With PBE0-D3(BJ), we obtain for the gas-phase reaction [Zn(SiH3)2]2 → 2 Zn(SiH3)2 (remark: not checked against measurements) a dissociation enthalpy at 298 K of 36.9 kJ/mol and a reaction entropy at 298 K and 1 bar of 128 J/(mol K).
With CCSD(T)//PBE0-D3(BJ), we obtain for the gas-phase reaction [ZrI4]2 → 2 ZrI4 (remark: not checked against measurements) a dissociation enthalpy at 298 K of 43.0 kJ/mol.
With r2SCAN-D4//PBE0-D3(BJ), we obtain for the gas-phase reaction [Ga(NCO)3]2 → 2 Ga(NCO)3 (remark: not checked against measurements) a dissociation enthalpy at 298 K of 154.2 kJ/mol.
With PBE0-D3(BJ), we obtain for the gas-phase reaction [GaI3]2 → 2 GaI3 a dissociation enthalpy at 298 K of 81.9 kJ/mol and a reaction entropy at 298 K and 1 bar of 178 J/(mol K).
Calculations on the gas-phase reaction [SnCl2]2 → 2 SnCl2 with ωB97M-V//PBE0-D3(BJ) yield a dissociation enthalpy at 298 K of 108.9 kJ/mol, a Gibbs energy of reaction at 298 K and 1 bar of 59 kJ/mol, a Gibbs energy of reaction at 500 K and 1 bar of 23 kJ/mol and a Gibbs energy of reaction at 700 K and 1 bar of -13 kJ/mol.
Calculations on the gas-phase reaction [AlMe2(OiPr)]2 → 2 AlMe2(OiPr) with ωB97M(2)//PBE0-D3(BJ) (remark: not checked against measurements) yield a dissociation enthalpy at 298 K of 247.8 kJ/mol.
Calculations on the gas-phase reaction [GaMe2Et]2 → 2 GaMe2Et with PBE0-D3(BJ) yield a dissociation enthalpy at 298 K of 29.2 kJ/mol and a reaction entropy at 298 K and 1 bar of 214 J/(mol K).
Calculations on the gas-phase reaction [WF5]2 → 2 WF5 with r2SCAN-D4//PBE0-D3(BJ) (remark: not checked against measurements; a ground state's spin is unsure) yield a dissociation enthalpy at 298 K of 143.1 kJ/mol.